Simulation summary

Crystal  System  Functional  Remark  Bader net atomic charge of the reacting C at the saddle point [e]  Bader net atomic charge of the reacting H at the saddle point [e]
uncovered cubic TaN(100) in a distorted form  reaction Hf(NMe2)4 → C8H23HfN4* + H* (by C-H scission, on the surface's metal atoms; Hf(NMe2)4 = tetrakis(dimethylamido)hafnium), 1.54 nm² cell  r2SCAN+rVV10  a structure isn't fully relaxed; the ideal slab's distortion is peculiar to this cell  0.11  -0.24